First-principles data

formula	symmetry	case	functional	remark	result
EuAl2Si2	P-3m1	uniaxially strained by +1.5% along [0001], zero transverse strain	WC	doubtful	average DOS within approximately ±0.2 eV of the Fermi level 0.548 states/eV per atom; spin polarization near EF 73.23 %
NaTi2CP	P4mm	-	WC	-	calculated bandgap 0.00 eV
Nb2CSn MAX phase	-	-	PET-MAD-S 1.6 (machine-learned potential)	without LO-TO splitting	highest-frequency Γ mode without LO–TO splitting 551 cm⁻¹
Na2TaNbO6	Pmm2	P = 3 GPa	HSE06@PBE	-	calculated bandgap 3.89 eV
SnGe	P3m1	ε_biax = -1.2% in the (0001) plane	PET-OMat-S (machine-learned potential)	-	average volume per atom 29.6 Å3/atom
strontium peroxide	Cmmm	P = 4 GPa	LDA	-	enthalpy relative to the I4/mmm phase 135.4 meV atom⁻¹
CdHgZn2Te4	Cm	[010] axis strained uniaxially by +3%	HSE06@PBE	-	calculated Eg^dir 0.972 eV
W3Ag	P2/m	-	PBE	-	lattice constant a 2.701 angstrom; cell length b 4.551 angstrom; c-axis lattice parameter 5.448 angstrom; mass density 16.64 g/cm³; average distance from each atom to its closest neighbor 2.701 angstrom; β (conventional cell) 100.7 °
Mg6S3Te2Se	P31m	-	PBE	-	arithmetic mean of the Voigt and Reuss shear moduli 15.74 GPa; polycrystalline Young's modulus (Hill) 42.18 GPa; C11 67.07 GPa; C12 35.31 GPa; C13 30.48 GPa
W3MoS2Se6	P3m1	ε_biax = +1.6% in the (0001) plane	PBE+D3(BJ)	-	calculated Eg^dir 0.494 eV
HfVCo7	Cmme	-	PBE	-	lattice constant a 4.465 angstrom; cell length b 8.303 angstrom; c-axis lattice parameter 11.75 angstrom
Mn3NCl3	Pm-3m	-	PW91+U	-	net spin moment 2.14 Bohr magnetons per atom